Crystal  Symmetry  System  Theory  Remark  Result
monoclinic HfO$_{2}$ of space group P21/c doped with Y (3.12% of cation sites) and Sc (3.12% of cation sites), compensated by vacancies on 1.56% of O sites  -  fully relaxed, single Hf$_{30}$YScO$_{63}$ SQS  HSE06  not checked against measurements  shortest edge of the pseudocubic cell 5.142 Å; middle edge of the pseudocubic cell 5.183 Å; longest edge of the pseudocubic cell 5.303 Å
dehydrated a-SiO$_{2}$ (strained, exposed Si sites, 1.4 free OH nm⁻²)  -  C atom (bonded to 2 O and C) of intact adsorbed acetic acid, 0.69 nm⁻² coverage  r2SCAN ΔSCF on r2SCAN+rVV10 geometries  not checked against measurements; one small patch, and a learned potential made the glass; the surface is metastable, as it has a lower form; at best metastable, as a reacted form is lower  initial-state part of the C 1s shift (relative to C bonded to 2 O and C in gaseous AcOH) 2.48 eV
phosphosilicate glass with one P to eight Si (modelled as Si32P4O74)  -  one CH4 molecule, at one cell's lowest site, centred 3.19 Å from the nearest atom of the undisturbed glass, closest contact H to O 2.63 Å  r2SCAN on r2SCAN+rVV10 geometries  not checked against measurements; the glass is a bond-switching model  solution energy (from the free gas, negative if bound) -0.09 eV
monoclinic HfO$_{2}$  -  W$_\text{i}$ center, charge -1, spin 1/2, about C1 symmetry, nucleus: O with 4 Hf at 2.15 to 2.30 Å and 1 W at 2.28 Å, 2.28 Å from the atom with the most spin  HSE06  -  principal ¹⁷O hyperfine value (smallest in size) -5.07 MHz; principal ¹⁷O hyperfine value (middle in size) -5.85 MHz; principal ¹⁷O hyperfine value (largest in size) -10.2 MHz; core-polarization part of the isotropic ¹⁷O hyperfine coupling 0.54 MHz
NbIr  P4/mmm  -  r2SCAN  not checked against measurements; the lattice has imaginary phonons at 295 K in one or more functionals  Fermi surface area summed over both spins 51.9 Å⁻²; mean Fermi velocity 7.51 ×10⁵ m/s; density of states at the Fermi level 0.751 states/(eV atom)
a-SiO$_{2}$ with OH:Si = 1:6 (Si$_{36}$O$_{75}$H$_{6}$ cell)  -  reaction Si-OH + HF → Si-F + H2O of one molecule with one Si-OH bond, scissile bond 1.62 Å, one site picked for a low-lying TS, Si reaction center bound to 4 O, departing O bound to 1 H and 1 Si at 122° from the scissile bond  r2SCAN+rVV10  barely checked against measurements; the glass is a bond-switching model; probably about 0.2 eV too low, to judge by coupled cluster on molecules; the highest of 2 saddles  activation barrier (from the molecule's lowest state beside the bond) 0.90 eV
H atom elimination from Nb(O)H$_{2}$ upon gas-phase electron capture to leave the Nb(O)H⁻ anion  -  -  B2GP-PLYP-D3(BJ)//ωB97X-D3(BJ)  not checked against measurements; a ground state's spin is unsure  thermochemical threshold energy at 0 K 1.88 eV
wurtzite-type AlN with lithium substituted on 4.17% and titanium on 8.33% of the cation sites  -  single-domain, fully relaxed Al$_{42}$Ti$_{4}$Li$_{2}$N$_{48}$ supercell, one special quasi-random structure  HSE06  the same calculation in r2SCAN+rVV10 missed its lab check  piezoelectric constant d33 7.0 pm/V; piezoelectric constant d31 -2.7 pm/V; piezoelectric constant d15 -2.3 pm/V; piezoelectric constant d33,f of a clamped film (along c) 5.09 pm/V
non-crystalline InGaZnO$_{4}$ carrying 6.9 OH per nm² of surface  -  F atom (in C5HF6O2; bonded to C; one of 6 alike) of reacted hexafluoroacetylacetone (enol) (split into C5HF6O2 (on Ga) and H (on O)), 0.86 nm⁻² coverage  HSE06 ΔSCF on r2SCAN+rVV10 geometries  its lab check passed, but had no case like this; one small patch, and a learned potential made the glass; the surface is metastable, as it has a lower form; other products may be lower  core-level F 1s binding energy (from the vacuum level of the adsorbate-free surface, calibrated to one measured line) 693.57 eV
loss of one H atom from adsorbed CH$_{3}$CH(CH$_{2}$)CH$_{3}$ to the surface, forming CH$_{3}$C(CH$_{2}$)CH$_{3}$* and H*, on Al-terminated CuAl$_{2}$(001) (θ phase)  -  -  optB88-vdW//rev-vdW-DF2  the same calculation in rev-vdW-DF2 missed its lab check  activation barrier from the adsorbed reactant 0.90 eV
Mo  No. 229  unsupported (110) film with a thickness of 1.78 nm, made, thickness: 8 atomic layers, adsorbate: F (ordered, top side only), coverage: 7.1 atoms/nm²  r2SCAN  this method missed its lab check on elements' work functions  work function (mean of the top and bottom faces) 4.91 eV
the gas-phase reaction SnCl3(OMe) → SnCl3 + OMe  -  -  a collision-limit estimate on ωB97M(2)//PBE0-D3(BJ)  not checked against measurements  log10 of an upper bound on the high-pressure rate constant in s⁻¹ (200 °C) -15.5; log10 of an upper bound on the high-pressure rate constant in s⁻¹ (300 °C) -9.6; log10 of an upper bound on the high-pressure rate constant in s⁻¹ (400 °C) -5.4
cobalt substituted for silicon at the coincidence interface between silicon-terminated CoSi$_{2}$(111) and beta-Si$_{3}$N$_{4}$(0001)  -  4:1 surface-cell coincidence at 0° rotation, Si$_{3}$N$_{4}$ strained by -1.2% and -1.2%, one antisite atom per 0.49 nm²  RPBE  not checked against measurements; an idealized interface, with no sites tried inside the Si3N4; the antisite atom relaxes over 1 Å off that site  segregation energy from a substitutional site in bulk CoSi2 (negative if bound) (most stable site) -0.27 eV
amorphous indium gallium zinc oxide with an atomic ratio of In:Ga:Zn = 1:4:1  -  In atom (neighbours O at 2.08, 2.14, 2.16 and 2.39 Å; nearest metal Zn at 3.24 Å; 2.04 Å from the defect) with the most spin in its sphere at an O vacancy (charge +1; the missing O was bonded to 1 In, 1 Ga and 1 Zn; nearest metals In at 2.0 Å, Ga at 2.1 Å, Zn at 2.2 Å, Ga at 3.3 Å and Ga at 3.7 Å)  LAK on r2SCAN geometries  a learned potential made the glass; this form is never the stable one in HSE06  net s spin on the atom (in its PAW sphere) 0.141 electrons; net p spin on the atom (in its PAW sphere) 0.076 electrons; net d spin on the atom (in its PAW sphere) 0.003 electrons
Si(001)-(2×1) with no spectator adsorbates around the reaction site  -  reaction Cl* + H* → HCl(g) (recombinative desorption) at facing atoms of two dimer rows (Si-Cl and Si-H), 2.36 nm² slab cell  rev-vdW-DF2//r2SCAN+rVV10  not checked against measurements; a state with two lone dangling bonds may have a lower, spin-polarized form  reaction energy (to the separated products) 2.28 eV; reaction energy (to the adsorbed products, before desorption) 1.87 eV; desorption energy of the gaseous product 0.41 eV
gaseous NiCl(OH)⁺  -  quartet, cation of: chloro(hydroxo)nickel  ωB97X-D3(BJ)  -  zero-point energy 0.341 eV